Simulation summary

At the r2SCAN meta-GGA level, rhombohedral LaAlO3 in R-3c (-1.2% uniaxial strain along [1-100]) shows a calculated smallest direct gap of 4.281 eV. In experiments on unstrained LaAlO3 (perovskite, R-3c), the band gap is 5.6 eV.

According to HISS, RuPtO4 in Cmmm (+1.2% biaxial strain in the (001) plane) (remark: doubtful: the run may have ended in a false, metastable or unconverged electronic or spin state) has a calculated smallest direct gap of 0.860 eV.

At the DD-RSH-CAM level, tetragonal KGaF4 in P4/mmm, no. 123 shows a calculated smallest direct gap of 12.72 eV.

At the HSE06 hybrid DFT level, trigonal Ga2BP3 in P3m1, no. 156 ((0001) in-plane biaxial strain of -1.5%) shows a calculated smallest direct gap of 1.857 eV.

At the CAM-B3LYP level, orthorhombic SnS in Pnma, no. 62 (ε_biax = -2.25% in the (001) plane, all other strains zero) shows a calculated smallest direct gap of 4.045 eV. Experiment gives unstrained SnS (orthorhombic, Pnma) a smallest direct gap of 1.3 eV (bulk).

At the RS-DDH level, Sr3PtO4 in I4/mmm shows a calculated smallest direct gap of 4.262 eV.

At the PBE0-1/3 level, Mg2SnPbS2Se2 in Cm (+1% uniaxial strain along [001]) shows a calculated smallest direct gap of 2.936 eV.

According to DFT-LDA, wurtzite MgSe in P63mc (+1.5% uniaxial strain along [11-20]) has a calculated smallest direct gap of 2.502 eV. In experiments on unstrained MgSe (zinc blende, F-43m), the band gap is 4.05 eV (300 K).

At the HSE12 level, orthorhombic Mg3TaN3 in Cmcm, no. 63 ((100) in-plane biaxial strain of +1%) shows a calculated smallest direct gap of 0.233 eV.

According to HSE06 hybrid DFT, orthorhombic KZrF5 in Immm, no. 71 has a calculated smallest direct gap of 8.319 eV.

According to DD-r2SCANH, tetragonal BeMgCd2Te4 in P-42m, no. 111 ((001) in-plane biaxial strain of -1.6%) has a calculated smallest direct gap of 2.740 eV.

According to HSE06 hybrid DFT, trigonal GeSi2 in P-3m1, no. 164 (P = 2 GPa) has a calculated smallest direct gap of 2.035 eV.

At the HSE06 hybrid DFT level, hexagonal LiBeSb in P6_3mc, no. 186 shows a calculated smallest direct gap of 1.765 eV.

At the DFT-LDA level, monoclinic Na2Al2SSe3 in C2, no. 5 (lattice parameters set to Ag2Al2SSe3 values) shows a calculated smallest direct gap of 3.128 eV.

According to HSE06+D3, tetragonal BeSe in P4/nmm, no. 129 (uniaxial strain ∥ [100]: +1%, transverse dimensions constant) has a calculated smallest direct gap of 3.562 eV, an energy relative to the unstrained cell of 0.667 meV/atom and a uniaxial stress, positive in tension of 1.293 GPa. When unstrained BeSe (zincblende, F-43m) is measured, the smallest direct gap is 5.5 eV (direct gap at zone centre).

According to evGW0@PBEsol, tetragonal CsLiWO4 in I-4, no. 82 has a calculated smallest direct gap of 6.949 eV.

At the HSE06 hybrid DFT level, tetragonal KAgSe in P4/nmm, no. 129 shows a calculated smallest direct gap of 1.384 eV.

According to HSE06 hybrid DFT, cubic Sr6ZrO8 in Fm-3m, no. 225 (P = 4 GPa) has a calculated smallest direct gap of 5.456 eV.

According to DFT (PBEsol), orthorhombic PbCdO2 in Pnma, no. 62 (P = 8 GPa) has a calculated smallest direct gap of 1.181 eV.

According to DFT-LDA, AgAlSiSe4 in I-4 has a calculated smallest direct gap of 2.137 eV.

According to DFT (PBEsol), tetragonal Ba2InO3Br in P4/nmm, no. 129 has a calculated smallest direct gap of 2.398 eV.

At the r2SCAN meta-GGA level, rhombohedral InAlPAs in R3m, no. 160 shows a calculated smallest direct gap of 1.723 eV.

At the B1WC level, orthorhombic B3PAsSb in Imm2, no. 44 (P = 3 GPa) shows a calculated smallest direct gap of 1.347 eV.

At the DD-r2SCANH level, monoclinic Rb2YScSe4 in P2/m, no. 10 (-1.2% strain applied along the [001] axis) shows a calculated smallest direct gap of 3.144 eV.